Computed values

According to HSE06, the (010) surface of In4AlP2Sb3 (Cm) (6.5 Å film) has a theoretical band gap Eg of 0.88 eV.